Calculated properties

According to HISS, interstitial O in amorphous In-Ga-Zn oxide (In:Ga:Zn = 4:1:1) (at a site where it rests at charge 0 as a peroxide ion, with O bonded to Ga at 1.94 Å, Zn at 2.11 Å, In at 2.47 Å, and O bonded to In at 2.25 Å, In at 2.29 Å) (remark: a learned potential made the glass; not checked against measurements, and a related check on crystals missed; a single hole may be bound too weakly; one site in one model) has a (0/−1) acceptor level below the conduction band of 1.48 eV, a (−1/−2) double acceptor level below the conduction band of 0.90 eV, a (0/−1) acceptor level above the valence band of 1.62 eV and a (−1/−2) double acceptor level above the valence band of 2.20 eV.

According to ωB97M-V/C-PCM//B3LYP-D4, Si–N bond cleavage by aqueous HF2⁻ in the silicon nitride cluster model Si(NH2)3-NHSi(OH)3 (plus 3 explicit H2O, etchant conc. 1 M, proceeding associatively) (remark: this method missed its lab check) has a free energy of the pre-reaction complex with respect to the isolated reactants at 25 °C of 11.0 kJ/mol, a G_rel of the 1st TS (forming Si–F bond, 25 °C, zero at separated reactants) of 34.9 kJ/mol, a ΔG of the first intermediate (adduct) vs. separated reactants at 25 °C of -19.7 kJ/mol, a Gibbs free energy change from the isolated reactants to the second transition state (involving 2 H transfers) at 25 °C of 31.2 kJ/mol, a G(INT2, adduct) − G(separated reactants) at 25 °C of 1.7 kJ/mol and a ΔG(TS3, H transfer) vs. separated reactants at 25 °C of 10.9 kJ/mol.

At the harmonic transition-state theory on optB88-vdW//rev-vdW-DF2 level, the reaction H2* → 2 H* on Ru(10-15) precovered with 11.8 O per nm² (1.35 nm² cell) (remark: the same calculation in rev-vdW-DF2 missed its lab check on clean surfaces' barriers; the search may have missed a lower arrangement of the layer; no saddle, and the path may rise further) shows a log10 kf(200 °C) in s⁻¹ of 10.5, a log10 kf(300 °C) in s⁻¹ of 10.9, a log10 kf(400 °C) in s⁻¹ of 11.2, a log10 of the reverse rate constant in s⁻¹ at 300 °C, per site at unit coverages of 13.1 and a log10 of the reactive uptake coefficient at 300 °C, excluding site blocking by the layer of -2.3.

At the ωB97M-V/SMD//B3LYP-D4 with 12 explicit outer waters plus a DLPNO-CCSD(T) correction found without them level, the aqueous equilibrium [Ga(NH2OH)(H2O)5]³⁺ ⇌ [Ga(NH2OH)(OH)(H2O)4]²⁺ + H⁺ (ligand, in any protonation state: hydroxylamine) (remark: the same calculation in ωB97M-V/SMD missed its lab check; the method's mean absolute error on like measurements is 1.9 log units) shows a pK_a at 25 °C of 0.8.

At the LDA level, tetragonal HfO2:Ce (P42/nmc, Ce at 6.25% of cations) (εxx = εyy = -1% referred to the polar phase's (001) plane, this phase's own lowest-energy orientation, one SQS realization, Hf30Ce2O64) (remark: the same calculation in r2SCAN+rVV10 missed its lab check) shows a ΔE vs. polar Pca21 film of 50.6 meV per formula unit.

At the r2SCAN+rVV10 level, AlN (wurtzite), Mg content 25% and Mo content 8.33% of cation sites (relaxed lattice parameters and positions (zero stress), one Al32Mg12Mo4N48 SQS, no configurational averaging) shows an average Bader charge of Al of 2.49 e, an average Bader charge of Mo of 2.25 e, an average Bader charge of Mg of 1.70 e and an average Bader charge of N of -2.27 e.

According to transition-state theory on optB88-vdW//r2SCAN+rVV10, the reaction O-H* + Hf(NMe2)4 → O-Hf(NMe2)3* + HNMe2 (Hf(NMe2)4 = tetrakis(dimethylamido)hafnium) at a full inhibitor layer of 1,3-diisopropylimidazol-2-ylidene (bound by IiPr + H* → C9H17N2*; 0.7 per nm²) on amorphous SiO2 with 4.1×10¹⁴ OH/cm² (10 Pa gas pressure, 1.45 nm² cell) (remark: not checked against measurements; one patch of a glass that a learned potential made; the slab has a lower form; with estimated vibrations) has an Ea for desorption of the gaseous product (Arrhenius, 250 °C) of 0.51 eV and a log10(k_des/s⁻¹) of the gaseous product at 250 °C of 11.9.

According to r²SCAN, the nitrogen dangling bond with two Si back-bond neighbors near the interface between nitrided SiO2 and Si(001) (1.9 Å into the amorphous SiO2 from interface 2, total charge 0, reaction: N-H → bare N + H on a nearby anion) (remark: one path at one site in one model; only H's modes are counted; not checked against measurements) has a ZPE correction to the forward barrier (H) of -0.131 eV, a ZPE correction to the forward barrier (D) of -0.092 eV, a ΔE_ZPE,rev (H) of -0.135 eV, a ZPVE correction to the reverse reaction barrier with D of -0.095 eV, a ZPE correction to the reaction energy (H) of 0.004 eV and a zero-point vibrational energy (ZPVE) correction to the energy of reaction, deuterium case of 0.003 eV.

According to PBE0-D3(BJ)//ωB97X-D3(BJ), the gas-phase dissociative ionization e⁻ + ClCO → CO + Cl⁺ + 2 e⁻ (remark: not checked against measurements) has a thermochemical reaction threshold ΔE(0 K) of 13.65 eV.

According to HSE06 on r2SCAN+rVV10 geometries, an unsupported 6-cation-layer HfO2 (001) slab cleaved from the tetragonal P42/nmc phase (Miller indices referred to a 3.6 × 3.6 × 5.2 Å cell, under +1.5% biaxial strain, clean surfaces) (remark: not checked against measurements; it may have no barrier to the lower form; only metastable; the k-mesh can miss a band edge) has an average ionization potential of the two surfaces of 8.27 eV, a χ (mean of both faces) of 2.60 eV and a calculated VBM–CBM gap (counting any surface states) of 5.67 eV.

According to r2SCAN+rVV10//rev-vdW-DF2, the reaction Ir(CH3CH(CH2)CH3)(CO)3* → Ir(CH3C(CH2)CH3)(CO)3* + H* on Al/Ir-terminated IrAl(110) (remark: this method puts whole depositions too far uphill) has an energy of reaction with all species adsorbed separately of -0.17 eV.

At the r2SCAN ΔSCF on HSE06 geometries level, an O atom (bonded to 3 Al at 1.76 to 1.98 Å; 2.6 Å from the defect's centre; 2.0 Å into the amorphous Al2O3 from the interface) at interstitial H (charge +1; 1.5 Å into the amorphous Al2O3 from the interface) in a stack of o-phase Hf0.5Zr0.5O2(100) on an amorphous Al2O3 layer (remark: atoms' shifts narrowly missed their lab check; one small model of the interface; the alloy is an ordered stand-in) shows an O 1s BE shift vs. the same atom without the defect of 0.25 eV.

According to r²SCAN, Te-doped polar orthorhombic ZrO2 (Pca2₁) with Te on 6.25% of cation sites (σ = 0, one Zr30Te2O64 SQS supercell, coherent polarization reversal with polar/spacer layer exchange) (remark: the same calculation in r2SCAN+rVV10 missed its lab check; the saddle didn't fully converge; another path to the same state is lower; real films switch at far lower fields) has an intrinsic coercive field from max. dE/dP along the path, forward switching of 13.7 MV/cm and an intrinsic coercive field for backward switching, from the steepest slope of the energy path of 13.7 MV/cm.

At the r²SCAN level, a Zn atom (neighbours O at 2.01, 2.03, 2.12 and 2.25 Å; H at 1.71 Å; nearest metal Zn at 2.88 Å; 1.71 Å from the defect) at an O vacancy holding two H (charge 0; as two H on metals; the missing O was bonded to 2 In and 2 Zn; nearest metals In at 2.1 Å, Zn at 2.2 Å, Zn at 2.3 Å, In at 2.3 Å and Zn at 3.3 Å) in amorphous indium zinc oxide with an atomic In:Zn ratio of 2:1 (remark: not checked against measurements; a learned potential made the glass; with the core hole its sign may differ) shows a Zn 1s binding energy shift in the initial-state approximation, relative to the Zn mean in the pristine film of 0.35 eV and a Zn 1s binding energy shift without final-state effects, relative to the same atom in the absence of the defect of 0.41 eV.

According to PBEsol on HSE06 geometries, the Ge–H complex (Ge_Al–H_i) in α-Al2O3 [R-3c] (charge -1, spin 1/2, about C3 symmetry, nucleus: O with 3 Al at 1.80 to 1.90 Å, 2.46 Å from the atom with the most spin, mean of 3 alike) has an isotropic hyperfine parameter a for ¹⁷O of -44.0 MHz, an anisotropic ¹⁷O hyperfine coupling constant b (A∥ = a + 2b) of -10.2 MHz, an e²qQ/h for ¹⁷O of 2.19 MHz and an atomic spin population (Voronoi partitioning) of 0.071 electrons.

At the ωB97M-V/SMD//B3LYP-D4 with no outer waters level, [AsCl4]⁻ in aqueous solution (distorted seesaw, singlet) shows a smallest As–Cl Wiberg bond index (WBI) of 0.49 and a maximum As–Cl Wiberg bond index of 0.87.

According to rev-vdW-DF2//r2SCAN+rVV10, the reaction Hf* + 4 F* + Hacac(g) → Hf vacancy + HfF3(acac)(g) + HF(g) at a top Hf atom (originally bonded to 6 F) on (100) facet of HfF4 (surface unit cell of 1.52 nm²) (remark: r2SCAN+rVV10 missed its lab check on which materials etch) has a ΔE_rxn per atom removed (overall reaction) of 2.52 eV.

At the RPBE on rescaled r2SCAN geometries level, an added oxygen atom in amorphous Ti37Al27C36 (in one cell, at the highest saddle of the easiest endless path, with nearby atoms Al 1.80, Al 1.87, Ti 1.96, Ti 2.46 Å away, without zero-point energy) (remark: not checked against measurements; for H in metallic glasses such barriers are mostly above the measured ones; a learned potential made the glass) shows an Ea per atom for permeation from triplet O2(g) of -2.68 eV.

At the one-shot HSE06 on r2SCAN+rVV10 orbitals and geometries level, a freestanding HfO2 membrane with (001) faces and 6 cation layers, derived from the polar oIII polymorph (Pca2_1) (polar axis [001], 1×2 slab with 2 OH⁻ added to the positively poled face and 2 H⁺ to the negatively poled face, 2 Hf replaced by Sc and 1 O removed per 52 Å² cell, Sc in the outermost cation layer of the negatively poled face) (remark: not checked against measurements; sensitive to the arrangement of H; the k-mesh can miss a band edge) shows an IP of the P+ surface of 7.48 eV, a VBM depth below the vacuum level of the negative polar face of 6.37 eV, an electron affinity of the positive polar surface of 2.50 eV, an electron affinity χ of the negatively poled surface of 1.39 eV and a calculated VBM–CBM gap (counting any surface states) of 4.97 eV.

At the r2SCAN ΔSCF on HSE06 geometries level, a Si atom (bonded to 4 O at 1.57 to 1.81 Å; 2.9 Å from the defect's centre; 2.5 Å into the amorphous SiO2 from the interface at the Ga face (0001) of GaN) at an O vacancy (charge +2; 1.2 Å into the amorphous SiO2 from the interface at the Ga face (0001) of GaN) in a stack of SiO2 on polar GaN surfaces (remark: atoms' shifts narrowly missed their lab check; one small model of the interface; atoms move off their sites; the frozen core made Si's shifts 12% too large in test molecules) shows a Si 2p core-level shift with respect to the mean binding energy in the interior of a-SiO2 without the defect of 0.96 eV.

According to HSE06, 1T-ZrSe2 (monolayer, free-standing), defect: V_Zr (remark: such values missed their lab check) has a (+2/0) transition level above the valence band of -0.03 eV, a (+2/0) transition level below the conduction band of 1.23 eV, a position of the +2/0 defect transition level relative to E_vac of -6.20 eV, a (0/−2) transition level above the valence band of 0.98 eV, a (0/−2) transition level below the conduction band of 0.23 eV and a position of the 0/-2 defect transition level relative to E_vac of -5.20 eV.

At the ωB97X-D3(BJ) level, gaseous IrBr(CO)2⁺ (doublet, cation of: bromodicarbonyliridium) shows a zero-point vibrational energy of 0.488 eV, a lowest harmonic frequency of 57 cm-1 and a highest harmonic frequency of 2296 cm-1.

According to harmonic transition-state theory on r2SCAN+rVV10//rev-vdW-DF2, the formation of surface-bound C6H6 and H from adsorbed cyclo[CH2CHCHCHCHCH] on Ni(111) (remark: the same calculation in rev-vdW-DF2 missed its lab check on barriers) has a log10 kf(200 °C) in s⁻¹ of 9.4, a log10 kf(300 °C) in s⁻¹ of 10.1, a log10 kf(400 °C) in s⁻¹ of 10.5 and a log10 of the reverse rate constant in s⁻¹ at 300 °C, per site at unit coverages of 3.9.

According to r2SCAN+rVV10 with HSE06 band edges, a substitutional W impurity at the Sn site (W_Sn) in alpha-SnO [P4/nmm] (remark: a further charge may be stable; this method missed its lab check) has a highest stable charge state of 2 e and a lowest stable charge state of 0.00 e.